DFT results

Crystal  Case  Theory  Remark  d(Pt–C) at the transition state for the bond being cleaved [Å]  Magnitude of the imaginary vibrational wavenumber at the saddle point, slab kept rigid [cm-1]  Q_ads^TS (Bader, net) [e]  ZPE correction to the forward barrier [eV]
reaction Pt(CH3)3(Cp)* → Pt(CH3)3* + (Cp)* on Si-terminated PtSi(011) (axes b < a < c) precovered with 5.7 I per nm²  slab cell with a surface area of 1.58 nm²  rev-vdW-DF2  the surface itself rearranges; the layer rearranges into a higher form than its reference, and a lower one may exist  3.94  35  -0.30  -0.01